| formula | space group | case | method | CBM effective mass [m_e] |
|---|---|---|---|---|
| beta-V2O5 | P21/m | two-dimensional crystal, 2-layer | PBE+D3(BJ) | 0.71 |
| Cu2 S2 Se2 W1 | Cmm2 | - | PBEsol+U | 0.92 |